Task: estimate the DFT-HSE06 result for a Si dangling bond (backed by three Si, a model of the Pb1 centre) with N in place of the Si near the interface of SiO2/Si(001) interface (at a depth of 0.7 Å in the Si from interface 2) (remark: one site in one model; one charge is only metastable; this method missed its lab check).
Answer: transition level above valence band of Si (0/-2) 1.72 eV

Task: estimate the DFT-r2SCAN result for interstitial H near the interfaces of the HfO2/SiO2/Si(001) structure (defect 0.2 Å deep in amorphous SiO2 from its interface (no. 1) with the top surface of (001)-oriented Si, bonding to 2 Si at net charge +1 and 1 Si at -1) (remark: one site in one model; its depth differs with its charge; the same calculation in HSE06 missed its lab check).
Answer: transition level above valence band of Si (+1/-1) 0.46 eV